First-principles data

## gaseous BCl2(iPr-amd), name: dichloro(N,N'-diisopropylacetamidinato)borane
binary-encounter-Bethe (BEB) theory on G0W0 levels//ωB97X-D3(BJ) results
remark: not checked against measurements
Maxwellian electron-impact ionization rate coefficient at Te = 2 eV: 8.1e-16 m³/s
Maxwellian electron-impact ionization rate coefficient at Te = 3 eV: 6.8e-15 m³/s
Maxwellian electron-impact ionization rate coefficient at Te = 5 eV: 4.6e-14 m³/s
Maxwellian electron-impact ionization rate coefficient at Te = 10 eV: 2.4e-13 m³/s

## monoclinic HfO2, Hf-site Mn, 1 × 10^20 defects per cm^3, each with charge -2 and 5 unpaired electrons, no scattering by free carriers, mean over crystal directions
HSE06 (partly with r²SCAN force constants) + T-matrix and Boltzmann transport results
remark: the same calculation in r2SCAN missed its lab check on dopants that give free carriers; the defect's scattering is probably a little low; leaves out scattering by the defect's spin or reorientation; the host's anharmonic force constants fit less well than usual
κ_lat at 300 K with the defect modeled as a pure force-constant perturbation: 10.6 W/mK

## orthorhombic perovskite PbZrO3 (space group Pbam), Zr-site Ta
r²SCAN results
remark: a lower state may be missing; the spin is unsure
unpaired-electron count n_unp at a net charge of -4: 1

## scission of surface-bound SiI2OCH(CH3)2 into surface-bound CH3CH(CH3)O and SiI2 on the Si/Ti termination of Ti5Si3(0001)
optB88-vdW//rev-vdW-DF2 results
remark: not checked against measurements; the program warned about an electronic state
reaction energy relative to isolated adsorbed species, without coadsorbate interactions: -1.14 eV

## single Mg adatom on Si(100)-(2×1), with one OH and one H on each dimer, and every OH on the same side of the row
transition-state theory on rev-vdW-DF2 results
remark: the same calculation in r2SCAN+rVV10 missed its lab check on barriers; the adatom is only metastable, as it can react with the surface; the search for paths was incomplete; a saddle lies slightly off the traced path; the prefactor is assumed, and may be tenfold off
per-path rate constant for hopping in the lowest-barrier direction at 25 °C: 110000 s⁻¹
per-path rate constant for hopping in the lowest-barrier direction at 100 °C: 4.9e+06 s⁻¹
per-path rate constant for hopping in the lowest-barrier direction at 250 °C: 4.1e+08 s⁻¹
per-path rate constant for hopping in the lowest-barrier direction at 400 °C: 5.1e+09 s⁻¹

## elementary step SiH2I2* → SiHI2* + H* on the Co/Si-terminated CoSi(100) surface precovered by 3.2 Me-amd nm⁻², 1.56 nm² cell, Me-amd: N,N'-dimethylacetamidinate
rev-vdW-DF2 results
remark: this method missed its lab check on clean surfaces' barriers; the layer has a lower arrangement that the search missed; the barrier may be too low, as DFT didn't follow the whole path; it binds differently on the clean surface; the clean surface's cell may differ in width; the clean surface's value is doubtful
transition-state energy relative to that on the clean surface, both referenced to the gas phase: 1.81 eV

## bixbyite In2O3 (space group Ia-3), O-site C, N↑ − N↓ equivalent to 0 μB at q = +6 and 1 μB at q = +5
HISS results
remark: it has rearranged away from the named sites; one charge is never the lowest (negative U); an unsure charge correction; such values missed their lab check
optical ionization energy (vertical) for electron detrapping from charge +5: 2.25 eV

## polar orthorhombic (Pca21) ZrO2 with Sc on 6.25% of the cation sites and V on 6.25% of the cation sites, stress-free, one quasi-random Zr28Sc2V2O64 cell, uniform polarization reversal through the tetragonal structure
r²SCAN results
remark: not checked against measurements
ferroelectric switching barrier: 10.8 meV per formula unit
energy of the switched state relative to the initial state, with the dopant sites unchanged: 0.9 meV per formula unit
switched charge density along c divided by two (Ps): 38.4 μC cm⁻²

## Si2CN4 (space group Aea2), Bi on Si's site
r²SCAN results
Bader charge on Bi for defect charge state q = +1: 2.05 e
Bader charge on Bi for defect charge state q = -1: 1.74 e
Bader charge on Bi for defect charge state q = -2: 1.21 e
Bader charge on Bi for defect charge state q = -3: 0.61 e

## Ni located at the Σ5 (001) twist grain boundary of bcc Mo, solute on the Mo site 0.4 Å away from the interface plane, boundary area of 0.99 nm² per solute atom
r²SCAN results
remark: this method missed its lab check
energy change on moving the solute from a substitutional site in bulk Mo to the segregation site: -1.27 eV

## Ti2N (space group P42/mnm), Bi on Ti's site
PBEsol on r²SCAN geometries results
remark: not checked against measurements
heat of solution of bismuth (references: bulk Bi and bulk Ti): 5.36 eV

## V_Ga near the HfO2/GaN(0001) interface, 1.6 Å into the GaN from interface 2, the N face, (000-1), of GaN against HfO2, at a site bonded to 4 N, Fermi level at the VBM of GaN, against α-Ga
HSE results
remark: one site in one model; includes a wider rearrangement of the stack; not converged with the cell's size; a hybrid's energy for a metal is a doubtful reference; not checked against measurements
defect formation energy in charge state +3: -0.73 eV
defect formation energy in charge state +2: 0.17 eV
defect formation energy in charge state +1: 1.60 eV
defect formation energy in charge state 0: 3.49 eV
defect formation energy in charge state -1: 5.85 eV
defect formation energy in charge state -2: 9.27 eV

## amorphous InGaZnO4 (cooled at 3 K/ps), In atom (neighbours O at 2.11, 2.14, 2.18 and 2.27 Å; H at 1.76 Å; nearest metal Zn at 2.91 Å; 1.76 Å from the defect) at an O vacancy holding two H (charge 0; as two H on metals; the missing O was bonded to 2 In and 2 Zn; nearest metals In at 2.0 Å, Zn at 2.0 Å, Zn at 2.2 Å, In at 2.7 Å and Ga at 3.3 Å)
r²SCAN ΔSCF results
remark: not checked against measurements; a learned potential made the glass
core-electron binding energy shift ΔCEBE of In 3d from the In mean in the defect-free film: -0.08 eV

## alpha-Al2O3 (space group R-3c), Al-site Cr, charge -2, spin 5/2, about C3 symmetry, nucleus: O with 4 Al at 1.86 to 1.98 Å, 2.99 Å from the atom with the most spin, mean of 3 alike
r²SCAN on HSE06 geometries results
eQV_zz/h at the ¹⁷O nucleus: 2.17 MHz
local spin population from Voronoi analysis: 0.033 electrons

## TiSi2 (space group Cmcm), free-standing wire, 1.04 nm across and running along [100],, 21 atoms per unit cell, composition Ti7Si14, T = 300 K, transport along the wire axis
RPBE on rescaled r²SCAN geometries results
remark: not checked against measurements
G_ball (ΔEF = -0.2 eV): 6.67 G₀
G_ball (ΔEF = -0.1 eV): 7.79 G₀
G_ball (ΔEF = +0.1 eV): 4.52 G₀
G_ball (ΔEF = +0.2 eV): 2.09 G₀

## a-In-Ga-O (cation ratio In:Ga = 1:5), O atom (bonded to 1 In and 3 Ga; to 1 In and 2 Ga without the defect; 2.87 Å from the defect) at interstitial H (charge -1; as H on metal; nearest metals Ga at 1.5 Å, Ga at 2.6 Å, Ga at 2.7 Å, In at 2.8 Å and Ga at 3.1 Å)
HSE06 on r²SCAN geometries results
remark: such values missed their lab check; a learned potential made the glass; usually not the lowest form at this charge; includes a lasting rearrangement of the glass
¹⁷O C_Q: -2.38 MHz

## the reaction Ru(PhEt)* + O* → Ru* + cyclo[C(CH2CH3)CH(O)CHCHCHCH]* on Ru(10-11), PhEt: ethylbenzene
harmonic transition-state theory on RPBE//rev-vdW-DF2 results
remark: the saddle is only one stage's, and another may be higher; DFT didn't follow the whole path
log10 of the forward reaction rate per site in s⁻¹ at unit coverages and 200 °C: -17.8
log10 of the forward reaction rate per site in s⁻¹ at unit coverages and 300 °C: -12.6
log10 of the forward reaction rate per site in s⁻¹ at unit coverages and 400 °C: -8.9
300 °C reverse rate constant per site at unit coverages, log10(k/s⁻¹): 1.3

## ordered Hf0.5Zr0.5O2 (space group Pc), O-site C next to Hf-site Ga, ordered alloy, lowest-energy configuration for each charge state
r²SCAN results
remark: its two charges lie on unlike sites or axes; not checked against measurements
(3+/+) level relative to the valence band maximum: 2.14 eV
linear pressure coefficient of ε(+3/+1) − E_VBM: -14 meV/GPa
∂(E_CBM − ε(+3/+1))/∂P: 27 meV/GPa

## diamond-cubic Ge (space group Fd-3m), P on Ge's site next to Sb on Ge's site, in its lowest form at each charge
r²SCAN results
remark: the pair may not be bound
relaxation volume for q = +2, EF at the VBM: 11.8 Å^3
defect relaxation volume in charge state +2 at EF = E_CBM: 26.7 Å^3
linear strain dependence of the formation energy under in-plane biaxial tension on (001), defect charge +2, Fermi level pinned at the valence band edge: -69 meV/%
dE_f/dε (uniaxial stress ∥ [110], tensile ε > 0, q = +2, EF = E_VBM): -34 meV/%

## vacant O site near the boundary between HfO2/SiO2 and a Si0.75Ge0.25(001) layer constrained to the in-plane Si lattice constant, 2.6 Å into the amorphous SiO2 from interface 1, the upper (001) face of Si0.75Ge0.25 against SiO2, total charge 0, reaction: among the atoms of Si-Si + HF, a step that breaks F-H and forms Hf-O, O-Hf, Si-H and Si-F
RPBE + transition-state theory with a kT/h prefactor results
remark: one path at one site in one model; a more direct path may be much lower; the reactants have a lower arrangement; not checked against measurements
order of magnitude, log10(k/s⁻¹), of the forward rate with zero-point vibrational energy correction at 125 °C: 6.6
order of magnitude, log10(k/s⁻¹), of the forward rate with zero-point vibrational energy correction at 400 °C: 9.4

## single palladium adatom at an A-type step, with its square microfacet, on Hf(0001)
transition-state theory on RPBE with PBEsol's prefactor results
remark: the same calculation in r2SCAN+rVV10 missed its lab check on barriers; the slab's magnetism may be an artefact
intralayer hop rate per path on the terrace, 25 °C: 3.1e+07 s⁻¹
intralayer hop rate per path on the terrace, 100 °C: 3e+08 s⁻¹
intralayer hop rate per path on the terrace, 250 °C: 3.9e+09 s⁻¹
intralayer hop rate per path on the terrace, 400 °C: 1.6e+10 s⁻¹

## 2H-AlN, N-site O next to Al-site Ti, -1 charge state, S = 3/2, symmetry close to C1
PBEsol on HSE06 geometries results
spin population summed over all Al atoms: 0.64 electrons
spin population summed over all N atoms: 0.47 electrons
spin population summed over all O atoms: 0.13 electrons
spin population summed over all Ti atoms: 1.76 electrons

## β-Si3N4(0001) terminated with 6.0 NH2/nm² and 6.0 NH/nm², etch step (*N)SiF3 + HCl(g) + H2O(g) → *NH + H2O(g) + SiClF3(g) (HCl breaking the last Si-N back bond, with H2O as the proton's relay; once the site has reacted with 2 HF; the site also has a dative bond), 1.50 nm² surface cell
ωB97M-V//r²SCAN+rVV10 with a CCSD(T) cluster correction results
remark: not checked against measurements; a proton is already shared or passed in the adsorbed state; the reference surface relaxed to a lower form
coadsorption energy of the two molecules before reaction (negative = bound): -1.37 eV

## pristine tungsten (110) substrate, C atom (bonded to H, O and 2 C) of intact adsorbed AlMe2(OiPr), surface coverage 0.88 nm⁻²
r²SCAN+rVV10 results
remark: at best metastable, as a reacted form is lower
r(C-H): 1.11 Å
r(C-O): 1.45 Å
length of the C–C bond: 1.51 Å
z − z(top heavy atom of the adsorbate-free surface): 3.1 Å